Q: What does LDA give for GeLuScTiO6 (R3)?
A: The E_form is -3.3 eV per atom.